Calculated properties

compound, system, theory, remark, ¹⁷O NMR quadrupolar coupling parameter C_Q [MHz]
Ga-Zn-O in the amorphous phase (Ga:Zn at. ratio 1:1), "O atom (bonded to 2 Ga and 1 Zn at 1.82 to 1.96 Å) (the higher in coupling of 2 such), undefected host, quenched structure no. 4", HSE06 on r²SCAN geometries, such values missed their lab check; a learned potential made the glass, 6.01